We ran DFT (r2SCAN) on rhombohedral SrGe₇P₁₂ [#148] and found that its rms displacement along one axis at 0 K (Sr) is 0.082 Å, its rms displacement along one axis at 0 K (Ge) is 0.041 Å and its rms displacement along one axis at 0 K (P) is 0.050 Å.